{"compound": "MnNb8(100) surface", "space_group": "I4/mmm, #139", "system": "film thickness 9.7 Å", "method": "optB88-vdW", "remark": "doubtful: it includes the strain energy of another functional's geometry", "surface energy γ [J/m^2]": 2.58}
{"compound": "Ca3CoMnO6", "space_group": "R-3c, #167", "method": "r2SCAN0", "net magnetization [μB per atom]": 0.55}
{"compound": "As3TaW(100) surface", "space_group": "C2/m, #12", "system": "film thickness 11.0 Å", "method": "r2SCAN+SOC", "density of states within about 0.2 eV of the Fermi energy [states/eV per atom]": 0.524}
{"compound": "Cl6FeFr2Na", "space_group": "Fm-3m, #225", "system": "O_i (q = 0) defect, 30-atom host supercell", "method": "DFT-HSE06", "calculated largest energy gap near the Fermi level [eV]": 2.877, "calculated HOMO-LUMO gap [eV]": 2.877, "net spin magnetic moment per cell [μ_B]": 17, "largest atomic spin magnetic moment [μ_B]": 4.199}
{"compound": "Fe2Ga3(0001) surface", "space_group": "P-3m1, #164", "system": "film thickness 9.8 Å", "method": "DFT-HSE06", "workfunction [eV]": 4.72}
{"compound": "BaSi3Sr", "space_group": "Amm2, #38", "method": "DFT-r2SCAN", "formation enthalpy [eV/atom]": -0.45}
{"compound": "cubic double perovskite CrO6ReSr2", "method": "DFT-PBEsol", "remark": "doubtful", "density of states within about 0.4 eV of the Fermi energy [states/eV per atom]": 0.254, "spin polarisation of the electronic states near the Fermi level [%]": -62.85, "largest atomic spin magnetic moment [μ_B]": 2.193}
{"compound": "Cu4LaPt", "space_group": "F-43m, #216", "system": "V_Cu (q = 0) defect, supercell size: 24 atoms, reference: pure elements", "method": "r2SCAN+SOC", "ΔE_f [eV]": 0.55}
{"compound": "CdHg2MgSe4", "space_group": "I-42m, #121", "system": "Ag_Cd defect, substituted fraction x = 1/4", "method": "DFT-HSE06", "calculated largest energy gap near the Fermi level [eV]": 0.989, "calculated HOMO-LUMO gap [eV]": 0.000}
{"compound": "H6K2LiRh", "space_group": "Fm-3m, #225", "method": "DFT (LDA)", "volume per atom [Å3/atom]": 11.2}
{"compound": "O6Ta2V", "space_group": "P42/mnm, #136", "system": "P_O defect (site 2 of 2), substituted fraction x = 1/24", "method": "DFT-PBEsol", "remark": "not the ground state", "net spin magnetic moment per cell [μ_B]": 11, "largest atomic spin magnetic moment [μ_B]": 1.903}
{"compound": "ordered InP0.75Sb0.25(11-20) surface", "space_group": "R3m, #160", "system": "film thickness 4.3 Å", "method": "PET-OMat-S (machine-learned potential)", "surface energy γ [J/m^2]": 0.37}
{"compound": "DyAl3", "space_group": "Pm-3m", "system": "(111) surface, 4.9 Å film", "method": "DFT-r2SCAN", "density of states within about 0.2 eV of the Fermi energy [states/eV per atom]": 2.017, "spin polarisation of the electronic states near the Fermi level [%]": -68.06, "largest atomic spin magnetic moment [μ_B]": 4.684}
{"compound": "ZrIr6Al5", "space_group": "Cmmm", "system": "(010) surface, 18.8 Å film", "method": "DFT-PBEsol", "surface energy γ [J/m^2]": 2.42}
{"compound": "BaSr2Au6", "space_group": "P6/mmm", "method": "DFT-r2SCAN", "unit-cell parameter a [Å]": 8.304, "cell parameter along the c axis [Å]": 3.976, "density [g cm⁻³]": 10.45, "average nearest-neighbour interatomic distance [Å]": 2.958, "minimum atomic pair distance r_min [Å]": 2.732}
{"compound": "Hf6In2N", "space_group": "P-3m1", "system": "(0001) surface, 5.1 Å film", "method": "DFT-r2SCAN", "calculated energy gap [eV]": 0.00}
{"compound": "Ag2MgS4Ti", "space_group": "I-4, #82", "method": "DFT-r2SCAN", "remark": "doubtful", "CBM effective mass [mₑ]": 1.23}
{"compound": "Cs2GeI4", "space_group": "I4/mmm, #139", "system": "V_Cs (q = 0) defect, 35-atom host supercell", "method": "DFT-r2SCAN", "calculated largest energy gap near the Fermi level [eV]": 1.084, "calculated HOMO-LUMO gap [eV]": 0.000}
{"compound": "CaO5Si2", "space_group": "P-1, #2", "system": "Fe_Si defect (site 5 of 5), substituted fraction x = 1/8", "method": "DFT-r2SCAN", "net spin magnetic moment per cell [μ_B]": 4, "largest atomic spin magnetic moment [μ_B]": 3.136}
{"compound": "In5Pt(110) surface", "space_group": "I4/mcm, #140", "system": "film thickness 10.5 Å", "method": "HISS", "remark": "doubtful: it includes the strain energy of another functional's geometry", "surface energy γ [J/m^2]": 0.64}
{"compound": "Au5Ag3In6Sn2", "space_group": "Pmm2", "system": "neutral Sn-on-In antisite (site 1 of 4), 32-atom cell, from the pure elements", "method": "DFT (LDA)", "remark": "doubtful: it includes the strain energy of another functional's geometry", "ΔE_f [eV]": -0.03}
{"compound": "antiperovskite AsCr3N", "method": "DFT-r2SCAN", "density of states within about 0.2 eV of the Fermi energy [states/eV per atom]": 0.668, "spin polarisation of the electronic states near the Fermi level [%]": 19.04, "largest atomic spin magnetic moment [μ_B]": 2.421}
{"compound": "GeN3Sc4", "space_group": "P63/mmc, #194", "method": "DFT-HSE06", "density of states within about 0.4 eV of the Fermi energy [states/eV per atom]": 0.155}
{"compound": "Br3NiRb(10-10) surface", "space_group": "P63/mmc, #194", "system": "film thickness 18.8 Å", "method": "HISS", "remark": "not the ground state", "E_vac − E_CBM [eV]": 2.59}